DFT (r2SCAN) gives B on Si's site with added H near the interface of Si4O5N2 on Si(001) (1.1 Å into the Si from interface 1) (remark: one site in one model; this method missed its lab check) a Si-H bond length (charge state 0) of 1.521 Å, a harmonic Si-H stretch wavenumber (charge state 0) of 1903 cm-1, an anharmonic Si-H stretch wavenumber (charge state 0) of 1789 cm-1, a harmonic Si-D stretch wavenumber (charge state 0) of 1369 cm-1 and an anharmonic Si-D stretch wavenumber (charge state 0) of 1310 cm-1.